According to RPBE, V migration along the hcp Ru (10-12)[1-210] symmetric tilt GB (remark: the same calculation in r2SCAN missed its lab check) has an E_m of the V–vacancy complex on Ru sites, ∥ [1-210] of 2.15 eV, an E_m of the V–vacancy complex on Ru sites, ∥ [10-1-1] of 2.39 eV and an E_m of the V interstitial/interstitialcy along [1-210] of 0.46 eV.